DFT results

Cr5B2Si (I4/mcm) | PBE | unit cell dimension a 5.589 Å | c lattice constant 10.36 Å
YScGa$_4$N$_6$ (Cm, no. 8), biaxially strained by +0.8% in the (100) plane | r2SCAN | m$_h$* (harmonic average over directions) 1.340 m0 | E$_{strain}$ 1.068 meV atom⁻¹ | mean in-plane normal stress in the tension-positive convention 1.853 GPa
CrZrCN (R3m), on the lattice of CrTiCN | PBE | c-axis Drude plasma frequency 5.155 eV | product of resistivity and electron mean free path, averaged over directions 9.588 10⁻¹⁶ Ω m² | (ρλ)_ab 10.53 10⁻¹⁶ Ω m² | c-axis resistivity–mean free path product 8.130 10⁻¹⁶ Ω m²
VOCl$_3$ (P4$_2$/mnm, no. 136), P = 1.5 GPa | rev-vdW-DF2 | electron effective mass m* 1.45 m0